{"compound": "cubic CdO", "space_group": "Pm-3n", "system": "neutral O vacancy defect (Vac_{O}), 24-atom cell", "measured": "undoped CdO (Fm-3m): optical gap 2.2 eV", "method": "PBEsol0", "calculated largest spacing between adjacent energy levels near the Fermi level [eV]": 2.613, "calculated HOMO-LUMO gap [eV]": 2.613}
{"compound": "monoclinic SnCaK2O4", "space_group": "P2/m", "method": "hybrid DFT (HSE06)", "calculated largest spacing between adjacent energy levels near the Fermi level [eV]": 3.704, "calculated HOMO-LUMO gap [eV]": 3.704}
{"compound": "orthorhombic MgBaS2", "space_group": "Pnma", "method": "r2SCAN+SOC", "directionally averaged hole effective mass (harmonic mean) [m₀]": 0.787}
{"compound": "trigonal Al3NP2", "space_group": "P3m1", "system": "neutral P-on-Al antisite defect (P_{Al}) (site 2 of 6), 36-atom cell", "method": "hybrid DFT (HSE06)", "calculated largest spacing between adjacent energy levels near the Fermi level [eV]": 0.891, "calculated HOMO-LUMO gap [eV]": 0.891}
{"compound": "cubic NiSrSi", "space_group": "P213", "system": "(110) surface, 8.8 Å film", "method": "DFT (r2SCAN)", "E_surf [J m-2]": 1.1}
{"compound": "monoclinic AlAu4Ag4", "space_group": "Cm", "method": "AM05", "remark": "doubtful: it includes the strain energy of another functional's geometry", "formation enthalpy [eV atom⁻¹]": -0.1}
{"compound": "tetragonal Au3MnLa2Ge4", "space_group": "P-4m2", "system": "neutral Au-on-Ge antisite defect (Au_{Ge}) (site 2 of 3), 30-atom cell", "method": "hybrid DFT (HSE06)", "electronic DOS in a window of about ±0.4 eV centered on the Fermi energy [states/eV per atom]": 0.264, "spin polarization ratio near the Fermi energy [%]": 9.16, "total spin magnetic moment of the cell [μ_B]": 12.93, "largest single-site spin moment (m_max) [μ_B]": 4.318}
{"compound": "trigonal NiCo2PdGe2", "space_group": "P3m1", "system": "Fe-on-Ni substitution (Fe_{Ni}), 1 in 6", "method": "optB88-vdW", "remark": "doubtful", "total spin magnetic moment of the cell [μ_B]": 3.512}
{"compound": "rhombohedral HfSeHBr", "space_group": "R3m", "system": "sheet, 2 layers", "method": "r2SCAN+D3(BJ)", "distance between the outermost atomic planes [Å]": 10.54, "mean interlayer distance [Å]": 6.898}
{"compound": "monoclinic Zn2MgTe3", "space_group": "Cc", "method": "HSE12s", "calculated lowest direct bandgap [eV]": 2.582}
{"compound": "monoclinic In5NP4", "space_group": "Cm", "system": "neutral P vacancy defect (Vac_{P}) (site 3 of 4), 30-atom cell", "method": "DFT (r2SCAN)", "average outward relaxation of the first-neighbor shell around the defect [Å]": -0.247, "maximum atomic displacement in the host lattice [Å]": 0.411}
{"compound": "SrAg2Al2", "space_group": "P4/nmm", "method": "DFT (PBEsol)", "incompressibility [GPa]": 66}
{"compound": "trigonal ordered Mg2Sn1.5Ge1.5O8", "space_group": "P3m1", "system": "neutral Mg vacancy defect (Vac_{Mg}) (site 1 of 4), 26-atom cell", "method": "PBEsol+SOC", "total spin magnetic moment of the cell [μ_B]": 2, "largest single-site spin moment (m_max) [μ_B]": 0.372, "maximum magnitude of the site-projected orbital moment [μ_B]": 0.001}
{"compound": "tetragonal NiPtCoFe", "space_group": "I-4m2", "method": "DFT (PBEsol)", "longitudinal wave velocity of the polycrystalline aggregate [km s⁻¹]": 5.404, "shear sound speed (polycrystalline) [km s⁻¹]": 2.866, "Debye characteristic temperature from elastic data [K]": 417.5}
{"compound": "trigonal ordered TaW0.5Mo0.5C2", "space_group": "P3m1", "method": "hybrid DFT (HSE06)", "remark": "doubtful: it includes the strain energy of another functional's geometry", "formation enthalpy [eV atom⁻¹]": -0.2}
{"compound": "orthorhombic GaCu8SiGe", "space_group": "Imm2", "method": "hybrid DFT (HSE06)", "calculated band gap Eg [eV]": 0.0}
{"compound": "tetragonal PtRh3", "space_group": "I4/mmm", "system": "(100) surface, 9.5 Å film", "method": "hybrid DFT (HSE06)", "remark": "doubtful: it includes the strain energy of another functional's geometry", "E_surf [J m-2]": 2.5}
{"compound": "rhombohedral NbTa2TiC3", "space_group": "R3m", "system": "neutral Ta-on-Nb antisite defect (Ta_{Nb}), 28-atom cell, from the pure elements", "method": "DFT (PBEsol)", "defect formation energy [eV]": 0.0}
{"compound": "cubic AlCoFe2", "space_group": "F-43m", "system": "(110) surface, 8.0 Å film", "method": "optB88-vdW", "total magnetic moment per atom [Bohr magnetons per atom]": 1.4}
{"compound": "monoclinic SrH4O2I2", "space_group": "C2/m", "system": "neutral interstitial O (O_{i}), 27-atom cell, from the pure elements", "method": "SCAN", "remark": "doubtful: it includes the strain energy of another functional's geometry", "defect formation energy [eV]": 0.3}
{"compound": "orthorhombic Al8Rh2Ti", "space_group": "Immm", "system": "neutral Al vacancy defect (Vac_{Al}) (next to 7 Al, 3 Rh and 1 Ti), 33-atom cell, from the pure elements", "method": "DFT (PBEsol)", "defect formation energy [eV]": 2.2}
{"compound": "Ti3Ru", "space_group": "Immm", "system": "(010) surface, 8.9 Å film", "method": "DFT (r2SCAN)", "workfunction [eV]": 4.5}
{"compound": "tetragonal SnV2", "space_group": "I4/mmm", "system": "(110) surface, 6.9 Å film", "method": "DFT (r2SCAN)", "electronic DOS in a window of about ±0.2 eV centered on the Fermi energy [states/eV per atom]": 1.336}
{"compound": "monoclinic ordered In0.375Ga0.625P0.5As0.5", "space_group": "Cm", "method": "LAK", "calculated band gap Eg [eV]": 1.2}